Calculated properties

crystal & symmetry & functional & density of states within about 0.2 eV of the Fermi level [states/eV per atom] & mean Fermi velocity [10⁵ m/s] \\
\hline
TiPtSi2 & Pmmm & r2SCAN & 0.519 & 4.938 \\